crystal & system & functional & remark & thermodynamic charge-state transition energy (0/-1) measured from the valence band top of amorphous Si3N4 [eV] \\
\hline
Si dangling bond (backed by two N and one O) near the interface of SiO2 on Si3N4 & 0.7 Å into the a-Si3N4 from interface 2 & TASK & one site in one model; the same calculation in HSE06 missed its lab check & 1.94 \\